Simulation summary

Calculations on triclinic KRu11O44(BrO3) (space group P1) with optB86b-vdW yield a magnetization M of 0.00 Bohr magnetons per atom.